tetragonal Sc₅Pt₄In (space group P4/mmm, No. 123) by MS-B86bl → V/N 18.8 Å^3/atom
tetragonal Pd₈Al (space group I4/mmm, No. 139) by PET-OMat-S (machine-learned potential) → K0 165 GPa
trigonal LaPtSbO₆ (space group P3̄1c, No. 163) by SevenNet-0 (machine-learned potential) → G_Hill 41.72 GPa, polycrystalline Young's modulus (Hill) 112.3 GPa, highest zone-center phonon frequency of the computed cell 623.4 cm-1, ΔE relative to the P312 configuration -0.616 meV per atom, Voigt-Reuss-Hill Poisson ratio ν_VRH 0.346, speed of sound (longitudinal, polycrystalline) 4.991 km s⁻¹
cubic YVO₃ (space group Pm3̄m, No. 221) by r2SCAN (remark: doubtful) → softest optical mode frequency at q = 0 (negative if unstable) -145.9 cm-1